{"formula": "an isolated pair of neutral Se and Bi atoms", "case": "lowest electronic state found", "xc": "scalar-relativistic r2SCAN", "ΔE from the lowest to the next-lowest electronic configuration found at R = 0.35 Å [eV]": 0.55, "ΔE from the lowest to the next-lowest electronic configuration found at R = 0.4 Å [eV]": 0.29, "ΔE from the lowest to the next-lowest electronic configuration found at R = 0.5 Å [eV]": 0.19, "ΔE from the lowest to the next-lowest electronic configuration found at R = 0.6 Å [eV]": 0.09, "ΔE from the lowest to the next-lowest electronic configuration found at R = 0.7 Å [eV]": 0.14, "ΔE from the lowest to the next-lowest electronic configuration found at R = 0.8 Å [eV]": 0.30}
{"formula": "one Co atom on free-standing graphene with a Stone-Wales defect", "case": "adsorbed state, relaxed", "xc": "r2SCAN+rVV10", "net Bader charge of Co [e]": 0.67, "μ_Co (Hirshfeld) [Bohr magnetons]": 1.18, "total spin magnetic moment [Bohr magnetons]": 1, "closest Co–C distance [Å]": 1.85}
{"formula": "otherwise clean GaN(10-10), strained by −3.0% in its plane", "case": "reaction CH3* + H* → CH4(g) (recombinative desorption) at two bonded surface atoms (Ga-CH3 and N-H), 1.24 nm² cell", "xc": "r2SCAN+rVV10", "net charge of the reacting Ga atom from Bader analysis of the transition state [e]": 1.67, "net charge of the reacting N atom from Bader analysis of the transition state [e]": -1.63, "net charge of the reacting H atom from Bader analysis of the transition state [e]": 0.35, "net charge of the reacting C atom from Bader analysis of the transition state [e]": -0.48}
{"formula": "CHCHC* dissociation into CHC* and CH* on O-precovered Rh(111) (7.9 O/nm²)", "case": "cell cross-section 1.01 nm^2", "xc": "optB88-vdW//rev-vdW-DF2", "remark": "the same calculation in rev-vdW-DF2 missed its lab check on clean surfaces' barriers; the layer rearranges into a higher form than its reference, and a lower one may exist; the search may have missed a lower arrangement of the layer", "transition-state energy relative to the adsorbed reactant [eV]": 1.51, "reverse reaction barrier with respect to separately adsorbed products [eV]": 1.01, "transition-state destabilisation relative to the clean surface, both energies referenced to the gas (positive = less stable) [eV]": 2.03}
{"formula": "Ni5Ga3", "sg": "Cmmm", "case": "r2SCAN structure, axes c < a < b", "xc": "LAK", "average carrier speed at the Fermi level [×10⁵ m/s]": 4.32}
{"formula": "NiAl(110) (clean surface)", "case": "surface Al atom (bonded to 6 Ni and 4 Al, and to O of the adsorbate; 0.1 Å above the adsorbate-free surface's top heavy atom) beside intact adsorbed NO, θ = 1.08 nm⁻²", "xc": "r2SCAN+rVV10", "shortest Al–Ni bond length [Å]": 2.41, "d_max(Al–Ni) [Å]": 2.79, "minimum Al–Al bond length [Å]": 2.94, "longest Al–Al bond [Å]": 2.99, "aluminum–oxygen bond distance to the adsorbate [Å]": 1.84}
{"formula": "amorphous In-Zn-O with In:Zn = 1:3", "case": "O atom (bonded to 3 In and 1 Zn; 3.63 Å from the defect) at an O vacancy (charge +2; the missing O was bonded to 1 In and 4 Zn; nearest metals Zn at 2.0 Å, Zn at 2.0 Å, In at 2.3 Å, Zn at 2.8 Å and Zn at 2.9 Å)", "xc": "DFT-r2SCAN", "remark": "not checked against measurements; a learned potential made the glass; without the cell's charged background, about 0.2 eV higher per unit of positive charge; with the core hole its sign may differ", "initial-state O 1s core-level binding energy shift relative to the O average in the defect-free film [eV]": 0.01, "initial-state chemical shift of the O 1s XPS binding energy from the same atom's defect-free value [eV]": -0.17}
{"formula": "α-cristobalite SiO₂(101) surface with 4.9 single silanols/nm²", "case": "etch step (*O)3SiF + CF4(g) → (*O)2SiF2 + *OCF3 (CF4 breaking the Si-O back bond), supercell cross-section 1.63 nm²", "xc": "transition-state theory on HSE06-D3(BJ)//r2SCAN+rVV10", "remark": "r2SCAN+rVV10 missed its lab check on barriers", "log10 of the forward rate per vacant site (s⁻¹) from the gas at a reactant partial pressure of 1 Torr and 25 °C": -58.8, "log10 of the forward rate per vacant site (s⁻¹) from the gas at a reactant partial pressure of 1 Torr and 250 °C": -32.7, "log10 of the forward rate per vacant site (s⁻¹) from the gas at a reactant partial pressure of 1 Torr and 600 °C": -18.6, "log10 k (k in s⁻¹, reaction from the adsorbed state, 25 °C)": -50.7, "log10 k (k in s⁻¹, reaction from the adsorbed state, 250 °C)": -23.9}
{"formula": "gaseous Ta(NtBu)F3", "case": "name: (tert-butylimido)trifluorotantalum", "xc": "ωB97M-V//ωB97X-D3(BJ)", "remark": "not checked against measurements", "ionization energy without geometry relaxation [eV]": 9.72, "adiabatic ionization energy (AIE) [eV]": 9.14, "adiabatic electron affinity (EA_a) [eV]": 0.69, "VDE of the anion [eV]": 2.08}
{"formula": "the gas-phase reaction CuCl(py) → CuCl + pyridine", "case": "py: pyridine", "xc": "ωB97M-V//PBE0-D3(BJ)", "remark": "this method missed its lab check; unsure, as CCSD(T) disagrees", "reaction enthalpy for bond cleavage at 298 K [kJ/mol]": 176.7, "ΔrG (298 K, 1 bar) [kJ/mol]": 132, "ΔrG (500 K, 1 bar) [kJ/mol]": 100, "ΔrG (700 K, 1 bar) [kJ/mol]": 68}
{"formula": "hafnium(III) nitride", "sg": "No. 225", "case": "Ag diffusing by the vacancy mechanism, substitutional on the N site, paired with V_N", "xc": "DFT-r2SCAN", "remark": "not checked against measurements", "Eb(solute–vacancy), with Eb > 0 for attraction [eV]": 0.17}
{"formula": "the reaction Mo(NH2)Cl* + H* → Mo(NH2)* + HCl* on Mo/N-terminated β-Mo2N(001)", "xc": "optB88-vdW//rev-vdW-DF2", "remark": "the same calculation in rev-vdW-DF2 missed its lab check; the program warned about an electronic state; the saddle is only one stage's, and another may be higher; DFT didn't follow the whole path", "activation energy relative to the separately adsorbed reactants [eV]": 3.01}
{"formula": "gaseous MoCl5(NCO)⁻", "case": "doublet, anion of: pentachloro(isocyanato)molybdenum", "xc": "ωB97X-D3(BJ)", "minimum center–ligand bond length r(Mo–Cl) [Å]": 2.291, "longest centre–ligand distance r_max(Mo–Cl) [Å]": 2.328, "interatomic distance d(Mo-N) [Å]": 1.955, "smallest Cl–Mo–Cl valence angle [deg]": 90, "θ_max(Cl–Mo–Cl) [deg]": 178, "Cl-Mo-N bond angle (min.) [deg]": 88}
{"formula": "interstitial H near the interface of pseudomorphic Al0.5Ga0.5N on GaN(0001)", "case": "5.3 Å into the GaN from interface 1, the Ga face, (0001), of GaN against Al0.5Ga0.5N, bonded to 1 N at charge +1, bonded to 3 Ga at charge -1", "xc": "DFT-r2SCAN", "remark": "one site in one model; the same calculation in HSE06 missed its lab check", "E(+1/-1) − EV, with EV of GaN [eV]": 2.29}
{"formula": "the aqueous oxidation of the Si-Sb bond of SiH2(OH)-SbH2 (a cluster model of antimony-doped silicon) by HO2⁻", "case": "3 further explicit waters, etchant at 1 mol/L, multistep oxidation", "xc": "LC-ωPBE-D3(BJ)/SMD//B3LYP-D4", "remark": "this method missed its lab check; the change with temperature is unreliable", "log10 of the Eyring rate constant per bond (s⁻¹) at 80 °C and 1 M etchant": 5.5}
{"formula": "amorphous In-Ga-Zn oxide (In:Ga:Zn = 1:4:1)", "case": "Ga atom (with a share of the trapped electrons; neighbours O at 1.89, 1.90 and 1.93 Å; nearest metal In at 2.61 Å; 1.55 Å from the defect) at an O vacancy (charge 0; the missing O was bonded to 1 In and 2 Ga; nearest metals In at 1.1 Å, Ga at 1.5 Å, Ga at 3.2 Å, Ga at 3.3 Å and Ga at 3.4 Å)", "xc": "r2SCAN ΔSCF", "remark": "not checked against measurements; a learned potential made the glass; includes a lasting rearrangement of the glass", "Ga 2p chemical shift in binding energy, referenced to the average of all Ga sites in the defect-free film [eV]": 0.14}
{"formula": "gaseous [PbCl2]2", "xc": "PBE0-D3(BJ)", "electric dipole moment [D]": 3.53, "orbital energy of the HOMO [eV]": -8.06, "calculated HOMO/LUMO gap, ΔEH-L [eV]": 5.77, "zero-point vibrational energy (ZPVE) [kJ/mol]": 11.1, "molar entropy under standard conditions of pressure, 298 K [J/(mol K)]": 459, "ω of the strongest IR band (harmonic) [cm-1]": 202}
{"formula": "cyclo[C(CHCH₃)CHCH(O)CHCHCH]* → cyclo[C(CHCH₂)CHCH(O)CHCHCH]* + H* on Mo(111)", "xc": "rev-vdW-DF2", "remark": "not checked against measurements", "reaction energy at infinite separation of the adsorbed species [eV]": -0.33}
{"formula": "amorphous 5:1:6 indium-gallium-zinc oxide", "case": "Zn atom (bonded to 4 O; to 5 O without the defect; 2.93 Å from the defect) at an O vacancy (charge 0; the missing O was bonded to 1 In and 3 Zn; nearest metals In at 1.5 Å, Zn at 1.5 Å, Zn at 2.4 Å, Zn at 2.9 Å and In at 3.5 Å)", "xc": "DFT-r2SCAN", "remark": "such values missed their lab check; a learned potential made the glass; it may ionize in a larger cell", "⁶⁷Zn NMR quadrupolar coupling parameter C_Q [MHz]": -32.1, "ηQ": 0.56}
{"formula": "wurtzite AlN", "sg": "P63mc", "case": "vacancy of N next to interstitial H, charge +1, spin 1/2, about C1 symmetry, nucleus: N with 4 Al at 1.86 to 1.89 Å, 1.86 Å from the atom with the most spin, mean of 2 alike", "xc": "r2SCAN on HSE06 geometries", "remark": "this charge is never the stable one", "spin-up minus spin-down electron count in the atom's Voronoi cell [electrons]": 0.051}
{"formula": "a free-standing (011) film of 8 cation layers cut from monoclinic (P21/c) Hf0.5Zr0.5O2", "case": "Hf and Zr in alternate planes, with 5 H2O taken up on each face per 38 Å² cell", "xc": "LDA on r2SCAN+rVV10 geometries", "remark": "the same calculation in r2SCAN+rVV10 missed its lab check", "surface energy σ (mean of both faces, relative to the crystal and free H2O at 0 K) [J/m2]": -1.46, "E_ads per H₂O on the clean slab (negative if exothermic) [eV]": -1.511}
{"formula": "gaseous As(OMe)", "case": "name: methoxoarsenic", "xc": "ωB97X-D3(BJ)", "vibrational zero-point energy [eV]": 1.132, "ω_min (harmonic) [cm-1]": 114, "highest harmonic vibrational frequency [cm-1]": 3142}
{"formula": "Ru₂Al₃", "sg": "No. 139", "case": "randomly placed Al vacancies, 5% of Al sites, equivalent to 3.0 per 100 total lattice sites", "xc": "DFT-PBEsol", "r.m.s. atomic displacement √⟨u²⟩ relative to the lattice sites [Å]": 0.08, "largest principal strain against the perfect crystal at equal volume (in any cell, uncertain by up to 2 points) [%]": 0.4}
{"formula": "rhombohedral yttrium oxide fluoride", "case": "Mo_Y, using elemental reference phases for the atomic chemical potentials", "xc": "rev-vdW-DF2 with HSE06 band edges", "remark": "not checked against measurements", "defect formation energy with EF halfway between the VBM and CBM [eV]": 6.79, "lowest-formation-energy charge state at midgap [e]": 1}